1. PbZnS2 in R-3m: MACE-MPA-0 (machine-learned potential) second-order elastic constant C11 75.26 GPa, second-order elastic constant C12 72.91 GPa, second-order elastic constant C13 51.76 GPa, second-order elastic constant C33 119.5 GPa, second-order elastic constant C44 24.90 GPa
2. Ca3Zn2CdS3Se3 in P31m: PET-OMAD-S (machine-learned potential) second-order elastic constant C11 61.13 GPa, second-order elastic constant C12 39.52 GPa, second-order elastic constant C13 42.02 GPa, second-order elastic constant C33 59.34 GPa, second-order elastic constant C44 0.36 GPa
3. Na2SnPbI6 in P4/m: PET-OMAD-S (machine-learned potential) second-order elastic constant C11 22.65 GPa, second-order elastic constant C12 23.60 GPa, second-order elastic constant C13 5.49 GPa, second-order elastic constant C33 53.59 GPa, second-order elastic constant C44 -2.34 GPa
4. rock-salt LaTe in Fm-3m: PET-MAD-S 1.6 (machine-learned potential) second-order elastic constant C11 142.0 GPa, second-order elastic constant C12 17.77 GPa, second-order elastic constant C44 -0.48 GPa
5. LiGaIr4O8 in F-43m: MACE-MPA-0 (machine-learned potential) second-order elastic constant C11 126.1 GPa, second-order elastic constant C12 99.62 GPa, second-order elastic constant C44 -2.85 GPa
6. Pt3CuAl4 in R3: EAM (force field) second-order elastic constant C11 142.8 GPa, second-order elastic constant C12 146.3 GPa, second-order elastic constant C13 115.3 GPa, second-order elastic constant C33 157.7 GPa, second-order elastic constant C44 -2.14 GPa
7. CaPt2Cd in Fm-3m: r2SCAN (remark: doubtful: the cell is unstable against strain in DFT) second-order elastic constant C11 66.15 GPa, second-order elastic constant C12 128.8 GPa, second-order elastic constant C44 54.48 GPa
8. ZrSi5N8 in I-4: PBEsol (remark: doubtful: the cell is unstable against strain in DFT) second-order elastic constant C11 66.33 GPa, second-order elastic constant C12 464.0 GPa, second-order elastic constant C13 181.9 GPa, second-order elastic constant C33 244.1 GPa, second-order elastic constant C44 109.1 GPa
9. Mn2CoFe in P4/mmm: SevenNet-l3i5 (machine-learned potential) (remark: doubtful: it relaxed to a cell whose proportions differ from the given one's by over 8%) second-order elastic constant C11 175.4 GPa, second-order elastic constant C12 244.4 GPa, second-order elastic constant C13 214.9 GPa, second-order elastic constant C33 364.3 GPa, second-order elastic constant C44 159.4 GPa
10. face-centered cubic Ta: PBE (remark: doubtful: the cell is unstable against strain in DFT) second-order elastic constant C11 114.8 GPa, second-order elastic constant C12 230.0 GPa, second-order elastic constant C44 60.01 GPa
11. NaAuSe in P4/nmm: r²SCAN+rVV10 (remark: doubtful) second-order elastic constant C11 44.69 GPa, second-order elastic constant C12 65.87 GPa, second-order elastic constant C13 35.16 GPa, second-order elastic constant C33 72.30 GPa, second-order elastic constant C44 12.31 GPa
12. ordered K1.5Li1.5Bi in P-6m2: PET-OMat-S (machine-learned potential) second-order elastic constant C11 -2.29 GPa, second-order elastic constant C12 43.65 GPa, second-order elastic constant C13 6.89 GPa, second-order elastic constant C33 23.67 GPa, second-order elastic constant C44 2.69 GPa
13. WVN2 in P4/mmm: MACE-MPA-0 (machine-learned potential) second-order elastic constant C11 417.7 GPa, second-order elastic constant C12 441.7 GPa, second-order elastic constant C13 153.9 GPa, second-order elastic constant C33 618.0 GPa, second-order elastic constant C44 10.72 GPa
14. Al2InGaO6 in P-6m2: SevenNet-0 (machine-learned potential) second-order elastic constant C11 234.3 GPa, second-order elastic constant C12 251.7 GPa, second-order elastic constant C13 91.75 GPa, second-order elastic constant C33 259.7 GPa, second-order elastic constant C44 67.52 GPa
15. zinc-blende PbTe: PET-OMAD-S (machine-learned potential) second-order elastic constant C11 26.69 GPa, second-order elastic constant C12 35.11 GPa, second-order elastic constant C44 -8.90 GPa
16. PbTiO3 in R3m: PBEsol (remark: doubtful: the cell is unstable against strain in DFT) second-order elastic constant C11 259.7 GPa, second-order elastic constant C12 97.86 GPa, second-order elastic constant C13 61.34 GPa, second-order elastic constant C33 201.2 GPa, second-order elastic constant C44 -45.04 GPa
17. CoPt in Pm-3m: PBEsol (remark: doubtful: the cell is unstable against strain in DFT) second-order elastic constant C11 130.4 GPa, second-order elastic constant C12 298.9 GPa, second-order elastic constant C44 143.5 GPa
18. HgSO4 in F-43m: PBE (remark: doubtful: the cell is unstable against strain in DFT) second-order elastic constant C11 48.00 GPa, second-order elastic constant C12 51.29 GPa, second-order elastic constant C44 -10.69 GPa
19. SnO2 in P3221: PBEsol second-order elastic constant C11 13.47 GPa, second-order elastic constant C12 12.86 GPa, second-order elastic constant C13 7.51 GPa, second-order elastic constant C33 41.06 GPa, second-order elastic constant C44 1.42 GPa
20. TiAu in Pm-3m, on the lattice of TiZn: PBE (remark: doubtful) second-order elastic constant C11 212.7 GPa
21. Ni in Im-3m: LDA (remark: doubtful: the cell is unstable against strain in DFT) second-order elastic constant C11 196.7 GPa, second-order elastic constant C12 254.2 GPa, second-order elastic constant C44 174.2 GPa
22. CuAl2 in Fm-3m, on the lattice of PtAl2: EAM (force field) second-order elastic constant C11 125.3 GPa, second-order elastic constant C12 85.70 GPa, second-order elastic constant C44 -5.39 GPa
23. InBN2 in P3m1: PBEsol (remark: doubtful: the cell is unstable against strain in DFT) second-order elastic constant C11 30.81 GPa, second-order elastic constant C12 330.4 GPa, second-order elastic constant C13 110.0 GPa, second-order elastic constant C33 563.4 GPa, second-order elastic constant C44 49.00 GPa
24. Mo3AgS3 in P63/m: PET-MAD-S 1.6 (machine-learned potential) second-order elastic constant C11 65.05 GPa, second-order elastic constant C12 44.68 GPa, second-order elastic constant C13 32.88 GPa, second-order elastic constant C33 265.5 GPa, second-order elastic constant C44 -19.17 GPa